Calculated properties

compound & space group & system & method & electron affinity (EA) [eV] \\
\hline
orthorhombic Sn2MgO3 & Cmc2_1, No. 36 & sheet, 1 layer & revPBE+D3(BJ) & 3.46 \\